DFT results

compound & space group & system & functional & result \\
\hline
MgCdO2 & Pna21 & - & HSE & calculated minimum vertical gap between the valence and conduction bands 2.90 eV; calculated Eg (with SOC) 2.89 eV \\
NbNaN2 & No. 166 & - & HSE & calculated minimum vertical gap between the valence and conduction bands 2.22 eV; calculated Eg (with SOC) 1.88 eV \\
RaSiC3 & No. 191 & - & r²SCAN & ΔHf -0.2 eV/atom \\
Cu2La3Sb4 & No. 122 & - & r²SCAN & ρ 7.17 g cm⁻³; energy above the convex hull of competing phases 40 meV/atom; atomisation energy per atom 4.32 eV/atom; N(EF) 0.48 per eV per atom \\
MgLa2O4 & No. 55 & - & HSE & calculated minimum vertical gap between the valence and conduction bands 3.97 eV; ρ 5.99 g cm⁻³; energy above the convex hull of competing phases 202 meV/atom \\
InCsB2N2 & No. 5 & - & r2SCAN+rVV10 & V/N 23 A^3/atom \\
KPb5ScO12 & C2/m & - & r²SCAN & ρ 7.15 g cm⁻³; energy above the convex hull of competing phases 19 meV/atom; atomisation energy per atom 4.21 eV/atom \\
rhombohedral Sb2Te3 & No. 166 & orbitals: Sb Te & the single-layer tool (HSE06, on r2SCAN+D4's structure) & HSE06 band gap of the free-standing monolayer 1.08 eV \\
delta-InNi & - & - & r²SCAN & calculated bandgap 0.0 eV \\
(110)-oriented Sn2TiO6 surface & No. 136 & - & r²SCAN & VBM depth below vacuum 7.7 eV \\
Re5In3Tl2O20 & No. 15 & - & r²SCAN & B0 22 GPa \\
Al3Ir4ZrCa & No. 123 & - & r²SCAN & magnetic moment 0.0 μB/atom \\